Simulation summary

formula; space group; functional; net moment [μB per atom]
SrPtSi; P2_13; DFT (r2SCAN); 0.00
TaRu3C; Pm-3m; DFT (r2SCAN); 0.00
YTi6Rh3; P4/nmm; DFT (r2SCAN); 0.00
ScPt3B; Cmm2; DFT (r2SCAN); 0.00